{"formula": "monoclinic HfO2", "sg": "P21/c", "case": "point defect P_O, O site with 3 Hf ligands, mean bond length 2.08 Å, net spin moment 1 μB when the charge is 0 and 0 μB when it is -1", "xc": "DD-r2SCAN", "remark": "one charge is never the lowest (negative U); such values missed their lab check", "emission FWHM at 0 K for electron capture in charge state 0 [eV]": 0.52}